La3NiCu3(100) slab [C2/m], 10.0 Å thin film
functional: HSE12s
remark: doubtful: it includes the strain energy of another functional's geometry
surface energy: 1.05 J/m²

RhCu5 [P4/mmm], (110) surface, 7.3 Å film
functional: PET-OMat-S (machine-learned potential)
surface energy: 1.70 J/m²

Ta5Mo(100) slab [C2/m], 4.9 Å thin film
functional: r²SCAN+SOC
remark: doubtful: it includes the strain energy of another functional's geometry
surface energy: 2.79 J/m²

Pd3Ni2(010) slab [C2/c], 13.1 Å thin film
functional: r2SCAN
surface energy: 1.91 J/m²

In3P2As(100) slab [Pmn21], 10.5 Å thin film
functional: r²SCAN+D4+SOC
remark: doubtful: it includes the strain energy of another functional's geometry
surface energy: 0.76 J/m²

YCu2Zn(100) slab [Pnma], 10.2 Å thin film
functional: PBEsol
surface energy: 1.53 J/m²

CaNi3Sb2(100) slab [C2/m], 21.3 Å thin film
functional: r2SCAN
surface energy: 1.07 J/m²

BeCd3S4(100) slab [I-42m], 8.4 Å thin film
functional: HSE06
surface energy: 1.10 J/m²

BaAuSn [Imm2], (100) surface, 4.9 Å film
functional: PET-OMat-S (machine-learned potential)
surface energy: 0.48 J/m²

KInS [Cmcm], (001) surface, 9.0 Å film
functional: HISS
remark: doubtful: it includes the strain energy of another functional's geometry
surface energy: 0.21 J/m²

CaMg5Ga2 [Immm], (100) surface, 10.1 Å film
functional: r²SCAN+SOC
remark: doubtful: it includes the strain energy of another functional's geometry
surface energy: 0.82 J/m²

LiBeAs(11-20) slab [P63mc], 5.8 Å thin film
functional: r2SCAN
surface energy: 0.87 J/m²

In5P4As(11-20) slab [R-3m], 5.8 Å thin film
functional: HSE06
remark: doubtful: it includes the strain energy of another functional's geometry
surface energy: 0.80 J/m²

Co2GaAl [Fm-3m], (110) surface, 10.0 Å film
functional: MACE-MPA-0 (machine-learned potential)
surface energy: 1.79 J/m²

BaIr2PdGa4 [R-3m], (11-20) surface, 4.3 Å film
functional: HSE06
remark: doubtful: it includes the strain energy of another functional's geometry
surface energy: 1.03 J/m²

ZrTiO4 [P-421m], (100) surface, 9.4 Å film
functional: rSCAN
remark: doubtful: it includes the strain energy of another functional's geometry
surface energy: 1.04 J/m²

MgSc4C2S [P-6m2], (11-20) surface, 6.7 Å film
functional: PBEsol
surface energy: 1.53 J/m²

Mg5Rh6Si(010) slab [Cmmm], 19.3 Å thin film
functional: PBEsol
surface energy: 1.62 J/m²

RhCo2Ni(100) slab [I4/mmm], 7.1 Å thin film
functional: r2SCAN
surface energy: 2.32 J/m²

Bi3SbSe6(010) slab [P21/m], 4.1 Å thin film
functional: PBEsol
surface energy: 0.26 J/m²

Sc2BiS [R-3m], (11-20) surface, 7.6 Å film
functional: HISS
remark: doubtful: it includes the strain energy of another functional's geometry
surface energy: 0.85 J/m²

SrMgAgSn2 [I-4m2], (100) surface, 13.8 Å film
functional: HSE06
remark: doubtful: it includes the strain energy of another functional's geometry
surface energy: 0.79 J/m²

LaCo2Ga5(100) slab [Immm], 6.0 Å thin film
functional: r²SCAN+rVV10
surface energy: 1.58 J/m²

KP [P212121], (100) surface, 15.0 Å film
functional: PBEsol+D3(BJ)
remark: doubtful: it includes the strain energy of another functional's geometry
surface energy: 0.67 J/m²

HgZn4S2Te3(010) slab [Cm], 4.1 Å thin film
functional: vdW-DF3-opt1
remark: doubtful: it includes the strain energy of another functional's geometry
surface energy: 0.32 J/m²

YRhGa [Pnma], (010) surface, 4.3 Å film
functional: r2SCAN
surface energy: 1.43 J/m²

Mg4HfAg5(101) slab [P4/mmm], 12.5 Å thin film
functional: mBEEF
remark: doubtful: it includes the strain energy of another functional's geometry
surface energy: 1.18 J/m²

GaAlAs2(100) slab [Imm2], 9.3 Å thin film
functional: PBEsol
surface energy: 0.58 J/m²

Co3Ni(111) slab [Pm-3m], 4.0 Å thin film
functional: HSE06
remark: doubtful: it includes the strain energy of another functional's geometry
surface energy: 1.75 J/m²

CaCuAl(100) slab [I4/mmm], 4.3 Å thin film
functional: HSE06
remark: doubtful: it includes the strain energy of another functional's geometry
surface energy: 0.95 J/m²

AgAlO2(110) slab [I-42d], 8.7 Å thin film
functional: r2SCAN
surface energy: 1.54 J/m²

TaMoN [Cm], (010) surface, 5.9 Å film
functional: HSE06
remark: doubtful: it includes the strain energy of another functional's geometry
surface energy: 2.63 J/m²